First-principles data

Calculations on Pt$_{2}$GeSn(100) surface in Pmmn, no. 59 (4.0 Å thin film) with GGA-PBEsol yield a surface energy σ of 0.94 J/m².
Calculations on the (001) surface plane of lead niobium fluoride PbNbF$_{6}$ in Fm-3m, no. 225 (8.8 Å thin film) with r²SCAN yield a surface energy σ of 0.11 J/m².
With r2SCAN+SOC, we obtain for the (100) surface plane of gallium aluminum arsenide GaAl$_{2}$As$_{3}$ in Pmn2$_{1}$, no. 31 (8.0 Å thin film) (remark: doubtful: it includes the strain energy of another functional's geometry) a surface energy σ of 0.80 J/m².
With r2SCAN+D3(BJ)-ATM, we obtain for the (100) surface plane of cesium thallium copper chloride CsTlCu$_{2}$Cl$_{4}$ in I222, no. 23 (11.1 Å thin film) (remark: doubtful: it includes the strain energy of another functional's geometry) a surface energy σ of 0.16 J/m².